formula, space group, expt., theory, result
BT8 Si, -, Si (Fd-3m): cohesive energy 4.63 eV per atom (0 K); Si (α): density 2.33 g/cm³ (298 K), r²SCAN, theoretical density 2.57 g/cc; decomposition energy (negative if stable) 203 meV/atom; atomisation energy per atom 4.47 eV/atom
KMn3O6, Cmcm, -, r²SCAN+U, theoretical density 3.52 g/cc
Eu2RuH6, Fm-3m, -, r²SCAN, theoretical density 6.55 g/cc; decomposition energy (negative if stable) -222 meV/atom; atomisation energy per atom 3.42 eV/atom
Pt4Se3Br2, I-4m2, -, r²SCAN+rVV10, theoretical density 9.44 g/cc; decomposition energy (negative if stable) 36 meV/atom; atomisation energy per atom 4.28 eV/atom
Li2MgBeH6, P-1, -, r²SCAN, theoretical density 0.99 g/cc; decomposition energy (negative if stable) 49 meV/atom; atomisation energy per atom 2.55 eV/atom
BaFeO2(OH), Ima2, -, r²SCAN+rVV10, theoretical density 5.83 g/cc; decomposition energy (negative if stable) 86 meV/atom; atomisation energy per atom 5.03 eV/atom
MgMnNi4, F-43m, -, r²SCAN, theoretical density 7.01 g/cc; decomposition energy (negative if stable) 34 meV/atom; atomisation energy per atom 4.09 eV/atom; density of states at the Fermi level 0.74 per eV per atom
NaBa2Nb3O10, Amm2, -, r²SCAN, theoretical density 5.31 g/cc; decomposition energy (negative if stable) 40 meV/atom; atomisation energy per atom 6.31 eV/atom
LaGdCo2O6, Pmn21, -, r²SCAN, theoretical density 7.80 g/cc; decomposition energy (negative if stable) 4 meV/atom; atomisation energy per atom 5.99 eV/atom
LiOsAs, P4/nmm, -, r²SCAN, theoretical density 9.12 g/cc; decomposition energy (negative if stable) 140 meV/atom; atomisation energy per atom 4.51 eV/atom; density of states at the Fermi level 0.31 per eV per atom
RbAuS, Pnma, -, r²SCAN+rVV10, theoretical density 5.33 g/cc; atomisation energy per atom 3.39 eV/atom
(SOCl2)(PO2Cl3), P1, -, r²SCAN+rVV10, theoretical density 2.14 g/cc; decomposition energy (negative if stable) 152 meV/atom; atomisation energy per atom 3.09 eV/atom
La2MnCrO6, P-1, -, r²SCAN, theoretical density 6.68 g/cc; decomposition energy (negative if stable) 22 meV/atom; atomisation energy per atom 6.24 eV/atom
Co3Al3Cr2O12, R3, -, r²SCAN+U, theoretical density 5.20 g/cc; decomposition energy (negative if stable) 55 meV/atom
CeCo3B2, P6/mmm, -, PBE, theoretical density 8.48 g/cc; decomposition energy (negative if stable) -31 meV/atom; atomisation energy per atom 5.81 eV/atom; density of states at the Fermi level 0.48 per eV per atom
KAgTe, P4/nmm, -, r²SCAN, theoretical density 4.97 g/cc; decomposition energy (negative if stable) 25 meV/atom; atomisation energy per atom 2.74 eV/atom